DFT results

## α-Al2O3 in R-3c, Rh_Al defect, lowest-energy configuration for each charge state
r²SCAN results
remark: the supercell may bias an open shell's anisotropy; not checked against measurements
lowest principal value of the defect elastic dipole, q = -1, Fermi energy at the valence-band maximum (expansion positive): 8.6 eV
middle of the three eigenvalues of the elastic dipole P, charge state q = -1, Fermi level pinned at the VBM, P > 0 for expansion: 16.3 eV
largest principal value of the elastic dipole tensor in charge state -1 with the Fermi level at the VBM (positive for lattice expansion): 21.5 eV